Q: What does r2SCAN+rVV10 give for the band of the rock of BH2 bonded to Si (one mode per cell) at the reacting site after the step BH3(g) → BH2* + H* (at the two atoms of one dimer (bare Si and bare Si)) on bare Si(001) slab with the (2×1) reconstruction (2.4 nm² cell) (remark: the product may have lower forms)?
A: The harmonic wavenumber is 599 cm-1 and the harmonic band position after H → D exchange is 483 cm-1.

Q: What does rev-vdW-DF2 give for the band of the skeletal bend at CH bonded to two C and Ru (mixed with the antisymmetric Ru-C stretch of CH bonded to two C and Ru; the lower in wavenumber of 2 such; 2 modes per cell) at the reacting site after the step O-H* + RuCp2 → O-Ru(C5H5)* + CpH on α-cristobalite SiO2(101) with 4.9 single silanols per nm² (1.6 nm² cell) (remark: such values missed their lab check in r2SCAN+rVV10; the product may have lower forms)?
A: The intensity-weighted mean harmonic frequency is 561 cm-1.